DFT results

C2H6 on Mo(111) by rev-vdW-DF2 (remark: this method missed its lab check on binding energies) => harmonic free energy of adsorption at 10 Pa (200 °C) 0.70 eV, harmonic free energy of adsorption at 10 Pa (300 °C) 0.90 eV, harmonic free energy of adsorption at 10 Pa (400 °C) 1.09 eV